## K2AuNbO4 (Amm2)
DFT-r2SCAN results
static dielectric constant κ: 28

## TiCa2O4 (Pmc21, #26)
DFT-r2SCAN results
static dielectric constant κ: 69

## LiV2ReO9 (P4/n)
DFT-r2SCAN results
static dielectric constant κ: 21

## AuNa5Se12 (P21, #4)
r2SCAN+rVV10 results
static dielectric constant κ: 11

## AgBSe2 (I-42d, #122)
r2SCAN+rVV10 results
static dielectric constant κ: 10

## niobium(IV) oxychloride (C2, #5)
r2SCAN+D4 results
static dielectric constant κ: 12

## HfCaLi2F8 (I-4, #82)
DFT-r2SCAN results
static dielectric constant κ: 8

## orthorhombic LaScO3 (Pnma)
DFT-r2SCAN results
static dielectric constant κ: 30
measured: static permittivity 30 (298 K)

## sodium cyanide phase III
DFT-r2SCAN results
static dielectric constant κ: 6
measured: NaCN (Fm-3m): static permittivity 7.55 (293 K, at 0.1 MHz)

## dicesium sulfide (P-3m1, #164)
r2SCAN+rVV10 results
static dielectric constant κ: 8

## SrLiAs (P-6m2, #187)
DFT-r2SCAN results
static dielectric constant κ: 18

## BaSbO3 (R-3)
r2SCAN+rVV10 results
static dielectric constant κ: 44

## TaO4Cl (P21, #4)
r2SCAN+rVV10 results
static dielectric constant κ: 28

## CaCs2F4 (I4/mmm, #139)
r2SCAN+rVV10 results
static dielectric constant κ: 8

## La2SiCl2 (R-3m, #166)
r2SCAN+D4 results
static dielectric constant κ: 28

## RuAsP (Pmn21, #31)
r2SCAN+rVV10 results
static dielectric constant κ: 30

## Pb5Tl2F12 (I4/mmm, #139)
r2SCAN+rVV10 results
static dielectric constant κ: 22

## AuK3Se2 (R-3c, #167)
r2SCAN+rVV10 results
static dielectric constant κ: 6

## alpha-tellurium(IV) oxide (P41212, #92)
r2SCAN+rVV10 results
static dielectric constant κ: 22
measured: static permittivity 23.4 (single crystal, 298 K)

## PbC4O4 (I4/mcm)
r2SCAN+rVV10 results
static dielectric constant κ: 20

## RbReO4 (I41/amd)
DFT-r2SCAN results
static dielectric constant κ: 4

## tetragonal BaO2 (I4/mmm)
DFT-HSE06 results
static dielectric constant κ: 16
measured: static permittivity 10.7 (C11, at 2 MHz)

## SbCl2F (P-1, #2)
r2SCAN+rVV10 results
static dielectric constant κ: 8

## CsPb2ClF4 (R-3m)
r2SCAN+rVV10 results
static dielectric constant κ: 11

## Y2O6C4 (C2/m, #12)
r2SCAN+rVV10 results
static dielectric constant κ: 9

## praseodymium indate (Pnma, #62)
DFT-r2SCAN results
static dielectric constant κ: 20

## LuGaF6 (P21/c)
DFT-r2SCAN results
static dielectric constant κ: 6

## cubic perovskite rubidium magnesium trifluoride (Pm-3m, #221)
DFT-r2SCAN results
static dielectric constant κ: 6

## titanium oxide sulfate (Cc, #9)
r2SCAN+rVV10 results
static dielectric constant κ: 12

## Ta3Rb4SbO12 (R-3m, #166)
DFT-r2SCAN results
static dielectric constant κ: 47

## trisodium antimonate (P2/c, #13)
r2SCAN+rVV10 results
static dielectric constant κ: 9

## BaRa2F6 (P-3m1, #164)
DFT-r2SCAN results
static dielectric constant κ: 8